At the PBE level, trigonal NbTaC in #164 shows a K_0 of 240 GPa.
At the PBEsol level, monoclinic GaCuSiO₄ in #12 shows an E_f of -1.75 eV/atom.